1. amorphous SiO2 with 4.1 OH/nm², reaction O-H* + SnCl4 → O-SnCl3* + HCl, slab cell with a surface area of 1.45 nm²: ωB97M-V//r2SCAN+rVV10 with a CCSD(T) cluster correction (remark: r2SCAN+rVV10 missed its lab check on barriers; a lower path may exist; one patch of a glass that a learned potential made; the slab has a lower form) transition-state energy relative to the separated reactants 0.21 eV
2. pristine W(110), reaction [C5H4N]* + HfI4 → I* + [C5H4N]HfI3* at a full inhibitor layer of pyridine (bound by pyridine → C5H4N* + ½ H2; 4.7 per nm²), less one molecule per cell,, slab cell with a surface area of 1.48 nm²: rev-vdW-DF2//r2SCAN+rVV10 (remark: not checked against measurements; from a constrained structure, not a true saddle; the top may be a constrained point on the way into the layer) transition-state energy relative to the separated reactants 0.02 eV
3. pristine Ru(0001), reaction [C6H17N2Si]* + Ti(NMe2)4 → NMe2* + [C6H17N2Si]Ti(NMe2)3* (Ti(NMe2)4 = tetrakis(dimethylamido)titanium) at a full inhibitor layer of bis(dimethylamino)dimethylsilane (bound by SiMe2(NMe2)2 → SiC6H17N2* + ½ H2; 1.9 per nm²), slab cell with a surface area of 1.57 nm²: r2SCAN+rVV10 (remark: not checked against measurements; from a constrained structure, not a true saddle) transition-state energy relative to the separated reactants 2.28 eV, surface reaction barrier starting from the adsorbed state 2.98 eV
4. β-Si3N4(0001) surface with 6.0 NH2/nm² and 6.0 NH/nm², reaction N-H* + Ir(acac)3 → N-Ir(acac)2* + Hacac (first ligand exchange), lateral cell area of 1.50 nm²: RPBE//r2SCAN+rVV10 (remark: r2SCAN+rVV10 missed its lab check on barriers; a structure isn't fully relaxed) transition-state energy relative to the separated reactants 2.51 eV
5. amorphous Al2O3 with 7.2 OH/nm², reaction [C6H5S]* + Mo(CO)6 → [C6H5S]Mo(CO)5* + CO at a full inhibitor layer of benzenethiol (bound by PhSH + OH* → C6H5S* + H2O; 2.7 per nm²), less one molecule per cell,, slab cell with a surface area of 1.11 nm²: ωB97M-V//r2SCAN+rVV10 (remark: not checked against measurements; one patch of a glass that a learned potential made; the slab has a lower form) transition-state energy relative to the separated reactants 0.26 eV, surface reaction barrier starting from the adsorbed state 0.98 eV, ΔE_rxn (separated reactants → adsorbed products) -0.49 eV, ΔE_rxn (separated reactants → separated products) -0.32 eV